Computed values

crystal & space group & system & functional & remark & result \\
\hline
orthorhombic La$_{2}$CoAg$_{3}$Si$_{4}$ & C222 & - & r2SCAN meta-GGA & not the ground state & E$_{form}$ -0.49 eV per atom \\
NbRuGe & P-6m2 & - & DFT (PBEsol) & - & calculated band gap 0.00 eV \\
KIrS2 & P-3m1 & - & AM05 & - & average volume per atom 20.1 A^3/atom \\
YZrZnCd & I4/mmm & - & WC & - & density of states N(E) averaged over approximately E$_{F}$ ± 0.2 eV 0.961 states/eV per atom \\
monoclinic Rb$_{2}$SrCd$_{2}$O$_{4}$ & C2/m & - & r2SCAN meta-GGA & - & electron effective mass 0.43 m₀ \\
orthorhombic Ni$_{2}$Te & Cmcm & +1.5% biaxial strain in (010), no Poisson relaxation & DFT-LDA & - & density of states N(E) averaged over approximately E$_{F}$ ± 0.2 eV 1.188 states/eV per atom; strain energy E$_{s}$ 3.750 meV/atom; average in-plane stress (tensile positive) 2.198 GPa \\
tetragonal Au$_{3}$BiS$_{4}$ & I$\bar{4}$2m & - & DFT-LDA & - & E$_{form}$ -0.01 eV per atom \\
cubic TiNiCuAl & F$\bar{4}$3m & (001) in-plane biaxial strain of -1% & HSE06 hybrid DFT & - & average volume per atom 12.9 A^3/atom \\
cubic ScNiAs & F$\bar{4}$3m & - & EV93 & - & calculated minimum vertical band gap 1.262 eV \\
In5N4P & R3m & at 5 GPa & SevenNet-l3i5 (machine-learned potential) & without LO-TO splitting & highest Γ-point phonon frequency 561 cm-1 \\
tetragonal ordered Mg$_{0.5}$Zn$_{0.5}$S & P$\bar{4}$m2 & - & DFT (PBEsol) & without LO-TO splitting & highest Γ-point phonon frequency 349 cm-1 \\
rhombohedral Zn$_{2}$BiSbO$_{6}$ & R$\bar{3}$ & - & r2SCAN meta-GGA & doubtful: two programs disagree under PBEsol & lowest optical-branch frequency at the BZ center (negative for an imaginary mode) -35.23 cm-1 \\
rhombohedral ordered Sc$_{0.25}$In$_{0.5}$Al$_{0.25}$N & R$\bar{3}$m & - & HSE06+BSE & - & real part of the complex refractive index at 589 nm with excitonic effects 2.793 \\
orthorhombic Mo$_{3}$Al & Immm & - & r2SCAN meta-GGA & - & e-ph coupling constant 0.636; electronic mean free path at T = 300 K 3.874 nm \\
hexagonal VS & P$\bar{6}$m2 & - & SCAN & - & density of states N(E) averaged over approximately E$_{F}$ ± 0.4 eV 0.673 states/eV per atom \\
monoclinic ordered NaGaS$_{1.5}$Se$_{0.5}$ & C2 & - & DFT-LDA & - & E$_{form}$ -0.98 eV per atom \\
tetragonal Cs$_{3}$AuBr$_{2}$ & I4/mmm & - & HSE06 hybrid DFT & - & average volume per atom 50.2 A^3/atom \\
orthorhombic Li$_{3}$Nb$_{3}$FeOs$_{2}$Sn$_{3}$ & Imm2 & - & DFT (PBEsol) & doubtful & electron effective mass 0.38 m₀ \\
rhombohedral ordered CdS$_{0.75}$Se$_{0.125}$Te$_{0.125}$ & R3m & ε_[0001] = -2%, uniaxial & r2SCAN meta-GGA & - & average volume per atom 26.7 A^3/atom \\
rhombohedral YTiN$_{2}$ & R$\bar{3}$m & - & DFT (PBEsol) & - & E$_{form}$ -1.79 eV per atom \\
trigonal Ba$_{3}$Al$_{2}$MoO$_{9}$ & P$\bar{3}$m1 & - & PET-OMAD-S (machine-learned potential) & without LO-TO splitting & highest Γ-point phonon frequency 725 cm-1 \\
tetragonal ordered ZnSe$_{0.125}$Te$_{0.875}$ & P$\bar{4}$m2 & - & Stillinger-Weber (force field) & - & B$_{0}$ 58 GPa \\
Pb3GeO4 & I4mm & - & DFT (PBEsol) & doubtful: it relaxed to a cell whose proportions differ from the given one's by over 8% & calculated minimum vertical band gap 1.741 eV \\
orthorhombic CoPS & Pmn2$_{1}$ & ε_[100] = -2%, uniaxial & DFT-LDA & - & average volume per atom 12.7 A^3/atom \\
L11 PtCu & - & - & MEAM (force field) & - & lowest optical-branch frequency at the BZ center (negative for an imaginary mode) 96.96 cm-1 \\
Ge2ZrTiO8 & Imm2 & on the lattice of Hf2ZrTiO8 & HISS & - & calculated minimum vertical band gap 3.545 eV \\
orthorhombic Zr$_{2}$Hf$_{2}$CoIrSi$_{4}$ & C222 & in the unit cell of Zr$_{2}$Ta$_{2}$CoIrSi$_{4}$ & r2SCAN meta-GGA & - & magnetic moment 0.16 μB per atom \\
monoclinic ordered Mo$_{0.5}$W$_{0.5}$Au$_{5}$ & C2/m & - & PBEsol+DMFT & - & maximum long-time d-shell magnetic moment in the paramagnetic phase 2.293 μ_B; largest instantaneous d-electron local moment 2.846 μ_B \\
cubic NbMnRuIr & F$\bar{4}$3m & (111) in-plane biaxial strain of -0.5% & HSE12s & - & magnetic moment 1.24 μB per atom \\
baddeleyite-type TiO$_{2}$ & - & +4.5% [100]/[010] shear strain & r2SCAN meta-GGA & - & strain energy E$_{s}$ 7.581 meV/atom; shearing stress 5.532 GPa \\
tetragonal Al$_{3}$BN$_{2}$P$_{2}$ & P$\bar{4}$m2 & - & OFR2 & - & average volume per atom 12.9 A^3/atom \\
tetragonal Sr$_{2}$IrH$_{5}$ & I4mm & ε = +3.6% along [001], all other strain components zero & HSE06 hybrid DFT & without LO-TO splitting & highest Γ-point phonon frequency 1996 cm-1 \\